r2SCAN+rVV10 gives a Pca2_1 Hf0.5Zr0.5O2 (011) slab in vacuum (8 cation layers) (polar axis c, Hf and Zr in alternate planes, at -1.5% biaxial strain, bare, faces named by its polarization as cut) (remark: not checked against measurements; the film left that phase as it relaxed, and what it became depends on the search) a mean bond length of O bound to 3 cations (at the polarization's negative face) of 2.13 Å and a mean Bader charge of O bound to 3 cations (at the polarization's negative face) of -1.31 e.
r2SCAN+rVV10 predicts that a free-standing (112) slab of tetragonal (P42/nmc) HfO2 with 16 cation layers (3.6 x 3.6 x 5.2 Å reference cell for hkl, uncovered surfaces, symmetry kept fixed) (remark: not checked against measurements; keeps its phase only while its symmetry is held) has a mean bond length of O bound to 3 cations (at the surface) of 2.16 Å and a mean Bader charge of O bound to 3 cations (at the surface) of -1.31 e.
r2SCAN+rVV10 gives the 5-cation-layer α-Al2O3(0001) slab (corundum, R-3c) in vacuum (indexing cell: 4.8 × 4.8 × 13.0 Å, adsorbates: none) (remark: not checked against measurements) a mean bond length of O bound to 3 cations (at the surface) of 1.79 Å and a mean Bader charge of O bound to 3 cations (at the surface) of -1.65 e.
r2SCAN+rVV10 gives a (10-10) slab in vacuum with 6 cation layers cleaved from bulk wurtzite ZnO (space group P6_3mc) (2×1 slab, coverage of 1 H2O per 34 Å² on each face) (remark: not checked against measurements) a mean bond length of O bound to 3 cations (at the surface) of 1.89 Å, a mean Bader charge of O bound to 3 cations (at the surface) of -1.23 e, a mean bond length of O bound to 4 cations (at the surface) of 1.97 Å, a mean Bader charge of O bound to 4 cations (at the surface) of -1.26 e, a mean bond length of OH bound to 1 cation (at the surface) of 1.89 Å and a mean Bader charge of OH bound to 1 cation (at the surface) of -0.67 e.
r2SCAN+rVV10 predicts that a Pca2_1 ZrO2 (001) slab in vacuum (6 cation layers) (c-axis polarization, 27 Å² cell, 4 H2O added to each surface, 1 H⁺ relocated from the positively poled to the negatively poled surface) (remark: not checked against measurements) has a mean bond length of O bound to 3 cations (at the polarization's negative face) of 2.12 Å, a mean Bader charge of O bound to 3 cations (at the polarization's negative face) of -1.33 e, a mean bond length of OH bound to 1 cation (at the polarization's negative face) of 2.17 Å, a mean Bader charge of OH bound to 1 cation (at the polarization's negative face) of -0.69 e, a mean bond length of OH bound to 2 cations (at the polarization's negative face) of 2.17 Å and a mean Bader charge of OH bound to 2 cations (at the polarization's negative face) of -0.69 e.
r2SCAN+rVV10 predicts that a freestanding anatase-phase (I41/amd) TiO2 nanosheet with (001) faces and 6 cation layers (2×2 slab, coverage of 3 HF per 57 Å² on each face) (remark: not checked against measurements) has a mean bond length of O bound to 3 cations (at the surface) of 1.95 Å, a mean Bader charge of O bound to 3 cations (at the surface) of -1.18 e, a mean bond length of OH bound to 2 cations (at the surface) of 2.12 Å, a mean Bader charge of OH bound to 2 cations (at the surface) of -0.62 e, a mean bond length of H2O bound to 1 cation (at the surface) of 2.12 Å and a mean Bader charge of H2O bound to 1 cation (at the surface) of 0.08 e.
r2SCAN+rVV10 predicts that the 4-cation-layer α-Ga2O3(01-12) slab (corundum, R-3c) in vacuum (indexing cell: 5.0 × 5.0 × 13.4 Å, adsorbates: none) (remark: not checked against measurements) has a mean bond length of O bound to 3 cations (at the surface) of 1.93 Å, a mean Bader charge of O bound to 3 cations (at the surface) of -1.26 e, a mean bond length of O bound to 4 cations (at the surface) of 2.01 Å and a mean Bader charge of O bound to 4 cations (at the surface) of -1.29 e.